We ran TASK on interstitial-type Cl defect near the boundary of non-crystalline HfO2 on non-crystalline InGaZn4O7 (3.2 Å into the amorphous InGaZn4O7 from interface 2, bonded to 3 Hf + 1 In + 1 Zn at charge +3, bonded to 2 Zn at charge -1) (remark: one site in one model; the glass itself may hold the carrier; not converged with the cell's size; the same calculation in HSE06 missed its lab check) and found that its (+1/-1) charge transition level above the VBM of amorphous InGaZn4O7 is 0.39 eV.

We ran TASK on substitutional carbon (C_O) near the interface in an amorphous Al2O3-on-InGaZn4O7 stack, both layers amorphous (d_int = 6.6 Å (in a-InGaZn4O7, from interface #1)) (remark: one site in one model; the glass itself may hold the carrier; includes a wider rearrangement of the stack; the same calculation in HSE06 missed its lab check) and found that its (+2/-2) charge transition level above the VBM of amorphous InGaZn4O7 is 1.68 eV.